First-principles data

With rev-vdW-DF2, we obtain for Te₃Ti₂ in P6₃/mmc a largest site-resolved magnetic moment of 0.52 μ_B, a magnetisation μ0M of 0.00 T, a magnitude of the spin polarization at the Fermi level of 0.00 % and an energy of the lowest non-ferromagnetic order relative to the ferromagnetic state of -7 meV per magnetic atom. Calculations on O₆RuTiY in P2₁/m with r2SCAN yield a largest site-resolved magnetic moment of 1.32 μ_B, a magnetisation μ0M of 0.00 T and an energy of the lowest non-ferromagnetic order relative to the ferromagnetic state of -38 meV per magnetic atom. With r2SCAN+U, we obtain for NbMoO4 in Pbcn a largest site-resolved magnetic moment of 1.61 μ_B, a magnetisation μ0M of 0.00 T and an energy of the lowest non-ferromagnetic order relative to the ferromagnetic state of -205 meV per magnetic atom. Calculations on Tm8CAs6 in Fm-3m with r2SCAN (remark: 4f moments left out) yield a largest site-resolved magnetic moment of 0.02 μ_B and a magnitude of the spin polarization at the Fermi level of 8 %.